Calculated properties

Crystal & Space group & System & Theory & Remark & Result \\
\hline
indium monophosphide & - & Os substituting for In, in the q = +1 charge state & r2SCAN & - & P Bader charge (mean of 4 atoms, 2.3 Å from defect centre) -0.55 e; In Bader charge (mean of 11 atoms, 4.1 Å from defect centre) 0.81 e \\
Ge at the Σ9 (221)[1-10] symmetric tilt grain boundary in bcc Mo & - & substituting for Mo 0.8 Å from the boundary plane, one solute atom per 0.89 nm² & r2SCAN & this method missed its lab check & dopant or impurity segregation energy, bulk Mo substitutional site as zero (negative if trapped) -0.86 eV \\
c-boron monoarsenide & - & Sc substituting for B, lowest-energy configuration for each charge state & DD-r²SCAN & not checked against measurements & V$_{rel}$ (q = 0) 18.8 Å3; slope of the defect formation energy versus biaxial strain in the (001) plane (tensile positive) for charge state 0 -261 meV/%; strain derivative of the defect formation energy for uniaxial stress along [110] (tensile strain positive), charge state 0, minimum over defect orientations -209 meV/%; maximum ∂E$_{form}$/∂ε over orientations, uniaxial tension along [110] with lateral relaxation, charge state 0 -48 meV/% \\
alpha-quartz SiO2 & P3221 & Al on Si's site next to Ga on Si's site, charge -1, spin 1/2, about C1 symmetry, nucleus: Si with 4 O at 1.58 to 1.63 Å, 3.67 Å from the atom with the most spin & r²SCAN on HSE06 geometries & - & spin density integrated over the atom's Voronoi cell 0.000 electrons \\
gaseous H2O & - & name: water & binary-encounter-Bethe (BEB) theory on G0W0 levels//ωB97X-D3(BJ) & not checked against measurements & Maxwell-averaged electron ionisation rate coefficient ⟨σv⟩ at T$_e$ = 2 eV 1.8e-17 m³/s; Maxwell-averaged electron ionisation rate coefficient ⟨σv⟩ at T$_e$ = 3 eV 2.2e-16 m³/s; Maxwell-averaged electron ionisation rate coefficient ⟨σv⟩ at T$_e$ = 5 eV 2e-15 m³/s; Maxwell-averaged electron ionisation rate coefficient ⟨σv⟩ at T$_e$ = 10 eV 1.3e-14 m³/s \\
HfO2 & P42/nmc & Rh on Hf's site & r2SCAN & - & nearest-neighbour distance d$_{NN}$ of Rh (neighbour: O), charge 0 1.95 Å; displacement of Rh from the lattice site in charge state 0 0.33 Å; nearest-neighbour distance d$_{NN}$ of Rh (neighbour: O), charge -1 2.01 Å; displacement of Rh from the lattice site in charge state -1 0.35 Å; nearest-neighbour distance d$_{NN}$ of Rh (neighbour: O), charge -2 2.21 Å; displacement of Rh from the lattice site in charge state -2 0.02 Å \\
reaction Si2H6* → 2 SiH3* on Co/Si-terminated CoSi(100) precovered with 0.6 iPr-dad per nm² & - & 1.56 nm² cell, iPr-dad: 1,4-diisopropyl-1,4-diazabutadiene & harmonic transition-state theory on rev-vdW-DF2 & this method missed its lab check on clean surfaces' barriers & log10 k$_b$ (s⁻¹ per site, unit coverages) at 300 °C 2.4; log10 of the reactive sticking probability at 300 °C, assuming no blocking by the layer 0.0 \\
bixbyite diindium trioxide & - & O vacancy defect adjacent to Hf substituting for In, at the In site with 6 O neighbors (average distance 2.19 Å), spin moment 0 μB in the +3 charge state and 1 μB in the +2 charge state & HISS & the pair isn't bound at some charges; the host also self-traps holes; such values missed their lab check & vertical optical emission energy, defect to valence band, charge +2 before capture 2.02 eV \\
GeH$_4$/wz-ZnO(10-10) (clean) & - & coverage 0.75 per nm², reacted: split into GeH3 (on O) and H (on Zn), 1 Ge-H bond opened & ωB97M-V//r²SCAN+rVV10 & not checked against measurements; other products may be lower & reactive chemisorption energy, gas-phase reference (negative = exothermic) -0.97 eV \\
Rh(111) with no preadsorbed species & - & band of the symmetric C-H stretch of CH3 bonded to O (one mode per cell) at the reacting site before the step OMe* → O* + CH3* (earlier: OMe is adsorbed alone), supercell cross-section 1.0 nm² & PBEsol & - & average length of the bonds undergoing the stretching vibration 1.103 Å \\
tetragonal strontium titanium trioxide & I4/mcm & Tc substituting for Ti, charge +1, spin 1, about C1 symmetry, nucleus: O with 1 Tc at 1.94 Å, 1 Ti at 2.02 Å and 2 Sr at 2.69 to 2.74 Å, 1.94 Å from the atom with the most spin & HSE06 & some of the distortion may be the host's own & smallest-magnitude principal value of the ¹⁷O hyperfine tensor 3.65 MHz; ¹⁷O HFC principal value A$_{ii}$ (second largest in magnitude) 6.39 MHz; ¹⁷O principal hyperfine coupling constant (largest in magnitude) -12.2 MHz; core-polarization contribution to the ¹⁷O isotropic hyperfine coupling constant 2.88 MHz \\
beta-Ga2O3 & C2/m & Be on Ga's site next to Li on Ga's site, charge -2, spin 1/2, on the Ga site with 4 O at a mean 1.84 Å and the Ga site with 6 O at a mean 2.00 Å, about C1 symmetry, nucleus: O with 3 Ga at 1.86 to 1.95 Å, 2.67 Å from the atom with the most spin & r²SCAN on HSE06 geometries & in a test radical the isotropic part was over 25% off the all-electron value & isotropic ¹⁷O hyperfine constant A$_{iso}$ -17.5 MHz; A$_{dip}$(¹⁷O) (A∥ = A$_{iso}$ + 2A_dip) -13.8 MHz \\
cubic BN (F-43m) with S on 6.25% of the N sites (5.3×10²¹ cm⁻³) & - & periodic array of neutral dopants, at the undoped r2SCAN lattice, no spin-orbit coupling & r2SCAN & not checked against measurements & impurity scattering potential for electrons (rms matrix element times cell volume) at q = 1.74 Å⁻¹ and 0.00 eV from the conduction band edge 13 eV Å³ \\
β-Si$_3$N$_4$(0001) with 6.0 NH$_2$/nm² and 6.0 NH/nm² & - & band of the free N-H stretch of weakly hydrogen-bonded NH2 bonded to Si (one mode per cell) at the reacting site before the step N-HfCl2(NH2)* + NH3 → N-HfCl(NH2)2* + HCl (earlier: HfCl4 binds at N-H and loses Cl as HCl, then NH3 replaces the grafted group's Cl with NH2, releasing HCl), supercell cross-section 1.5 nm² & PBEsol & such values missed their lab check in r2SCAN+rVV10 & harm. freq. 3472 cm^-1 \\
molybdenite (moly disulfide) & P6$_3$/mmc & Ta substituting for Mo adjacent to O substituting for S, 2H polytype, at the measured lattice, charge -1, atom: Ta with 1 O at 2.06 Å and 5 S at 2.44 to 2.45 Å, part of the defect & r²SCAN ΔSCF & such values missed their lab check, which had only other elements; the frozen core may make Ta's shifts 10 to 20% too large & Ta 4f XPS chemical shift vs. Ta on the Mo site (q = -1) 0.25 eV; initial-state component of the Ta 4f XPS chemical shift, referenced to tantalum substituting for molybdenum in the -1 charge state 0.22 eV; final-state screening term in ΔE$_B$(Ta 4f) relative to Ta_Mo(q = -1) 0.03 eV \\
wurtzite AlN & P63mc & Si on Al's site next to Ti on Al's site, charge +1, spin 1/2, about C1 symmetry & HSE06 & - & total spin population on the Al atoms 0.04 electrons; total spin population on the N atoms 0.08 electrons; total spin population on the Si atoms 0.01 electrons; total spin population on the Ti atoms 0.87 electrons \\
SiH3 adsorbed on Si-terminated tetragonal MoSi2(112) precovered with 3.6 (Cp) per nm² & - & cell cross-section 1.65 nm^2 & r²SCAN+rVV10//rev-vdW-DF2 & the same calculation in rev-vdW-DF2 missed its lab check on clean surfaces; the layer rearranges into a higher form than its reference, and a lower one may exist; the search may have missed a lower arrangement of the layer & ΔE$_{form}$ (ref. SiH$_4$(g) and H$_2$(g)) -0.40 eV \\
hexagonal La2O3 & P-3m1 & Al on La's site next to Sr on La's site, charge -1, C1 but nearly Cs symmetry, local vibrational mode: the 3rd highest of 4 & r2SCAN & - & mode kinetic energy fraction on the defect Al 0.42; kinetic energy distribution (KED) fraction for the more strongly contributing of 2 O atoms located 1.80 Å from the defect Al 0.30; kinetic energy distribution (KED) fraction for the more weakly contributing of 2 O atoms located 1.80 Å from the defect Al 0.21; polar angle θ of the displacement relative to c (defect Al) 89 deg \\
Ti(CH$_3$)$_2$ + H → Ti(CH$_3$) + CH$_4$ reaction with all species adsorbed on Si/Ti-terminated Ti$_5$Si$_3$(0001) & - & - & harmonic transition-state theory on r²SCAN+rVV10//rev-vdW-DF2 & the same calculation in rev-vdW-DF2 missed its lab check on barriers; run without spin, with rev-vdW-DF2's change with spin added; the program warned about an electronic state; only an estimate, as no saddle converged & log10 of the site-normalized forward rate constant in s⁻¹ at unit coverages, 200 °C -8.5; log10 of the site-normalized forward rate constant in s⁻¹ at unit coverages, 300 °C -4.6; log10 of the site-normalized forward rate constant in s⁻¹ at unit coverages, 400 °C -1.9; log10 k$_b$ (s⁻¹ per site, unit coverages) at 300 °C 7.3 \\
amorphous InGaZnO4 & - & Zn atom (bonded to 4 O; 3.90 Å from the defect) (the lower in coupling of 2 such) at an O vacancy holding one H (charge -1; as H on metal; the missing O was bonded to 2 In, 1 Ga and 1 Zn; nearest metals In at 1.8 Å, Zn at 1.9 Å, Ga at 2.3 Å, In at 2.6 Å and Zn at 3.0 Å) & r2SCAN & such values missed their lab check; a learned potential made the glass; it may ionize in a larger cell; metals trap two of the electrons, and in HSE06 such forms are almost never as stable as charge +1; the sign means little, as η is near 1 & ⁶⁷Zn NQCC (C_Q) -22.3 MHz; EFG asymmetry parameter η 0.96 \\
non-crystalline In–Ga–Zn oxide with [In]:[Ga]:[Zn] = 2:3:1 & - & O atom (bonded to 1 In, 1 Ga and 2 Zn; 3.73 Å from the defect) at an O vacancy holding one H (charge +1; as H on metal; the missing O was bonded to 1 In, 2 Ga and 1 Zn; nearest metals Ga at 1.8 Å, Zn at 2.2 Å, In at 2.4 Å, Ga at 3.1 Å and Zn at 3.5 Å) & LAK on r²SCAN geometries & such values missed their lab check; a learned potential made the glass; includes a lasting rearrangement of the glass & C_Q(¹⁷O) -0.51 MHz \\
gaseous MoCl4(NCMe)2 & - & name: bis(acetonitrile)tetrachloromolybdenum & binary-encounter-Bethe (BEB) theory on Hartree-Fock orbitals with an ωB97M-V threshold & not checked against measurements; its ionization threshold is unsure & Maxwell-averaged electron ionisation rate coefficient ⟨σv⟩ at T$_e$ = 2 eV 9.9e-16 m³/s \\
amorphous In-Zn-O with In:Zn = 1:5 & - & O atom (bonded to 4 Zn at 1.84 to 2.21 Å), no defects, quench #6 & r2SCAN & such values missed their lab check; a learned potential made the glass & C_Q(¹⁷O) 2.95 MHz; EFG asymmetry parameter η 0.89 \\
reaction Ni(CO)4* → Ni(CO)3* + CO* on Ni-terminated δ-Ni2Si(100) (axes b < a < c) precovered with 13.4 Si per nm² & - & cell cross-section 1.05 nm^2 & harmonic transition-state theory on RPBE//rev-vdW-DF2 & may be too fast, as any rise to the separated fragments isn't counted & common logarithm of the reaction probability per molecule striking the surface from the gas at 300 °C -12.9 \\